DFT results

When a (110) surface slab of ordered In0.5Ga0.5As (thickness: approx. 8 Å) is calculated with HISS+SOC, the electron affinity is 3.7 eV.

We ran HSE06 on Te(Zr)^{0} in a sheet of ZrTeS4 (periodic cell with 36 atoms) and found that its electron affinity is 4.7 eV.